Simulation summary

With DFT-PBEsol, we obtain for orthorhombic LaAl (Cmcm) a B0 of 56 GPa. With DFT-PBEsol, we obtain for TaMo2MnRu2 (I4/mmm) a B0 of 280 GPa. With EAM (force field), we obtain for tetragonal CoPtPdNi (I-4m2) a B0 of 211 GPa. With DFT-PBEsol, we obtain for monoclinic LuSc3C2F4 (Cm) a B0 of 59 GPa. Calculations on tetragonal BaMgCu (P4/nmm) with PET-OMat-S (machine-learned potential) yield a B0 of 20 GPa. With DFT-PBEsol, we obtain for monoclinic Cs2SrSn2Se4 (C2/m) a B0 of 22 GPa. Calculations on SrPdAs (Cmcm) with SevenNet-0 (machine-learned potential) yield a B0 of 61 GPa. With DFT-PBEsol, we obtain for orthorhombic Fe5CoPt4 (Pmmm) a B0 of 227 GPa. Calculations on IrCo3Ni (Cm) with DFT-r2SCAN yield a B0 of 235 GPa. With DFT-PBEsol, we obtain for trigonal ScAu2AgGa2 (P-3m1) a B0 of 115 GPa. Calculations on W2Se3Te (P2/m) with rVV10 yield a B0 of 48 GPa. With MACE-MPA-0 (machine-learned potential), we obtain for tetragonal ordered Ta1.25Nb0.75MnIn (I4mm) a B0 of 122 GPa. With PET-MAD-S 1.6 (machine-learned potential), we obtain for Y2Cu3AlGa (Cm) a B0 of 76 GPa. Calculations on rhombohedral Au2CuZn4 (R-3m) with PET-OMat-S (machine-learned potential) yield a B0 of 96 GPa. Calculations on tetragonal La8Zn (I4/mmm) with MACE-MPA-0 (machine-learned potential) yield a B0 of 27 GPa. With MACE-MPA-0 (machine-learned potential), we obtain for rhombohedral La2ScAlO6 (R-3) a B0 of 174 GPa.